- NbTiMoS₆ in P3m1: LDA electronic density of states near the Fermi level (within about 0.2 eV) 0.487 states/eV per atom